DFT results

| compound | space group | functional | intraband plasma frequency [eV] | v_F,rms [×10⁵ m/s] | product of resistivity and mean free path [×10⁻¹⁶ Ω m²] | minimum unscreened plasma frequency [eV] | largest intraband plasma frequency [eV] | ρ × λ (best axis) [×10⁻¹⁶ Ω m²] |
|---|---|---|---|---|---|---|---|---|
| ZrHfGe₂Sb₂ | P4mm | r²SCAN | 4.54 | 7.30 | 18.4 | 2.48 | 5.28 | 13.8 |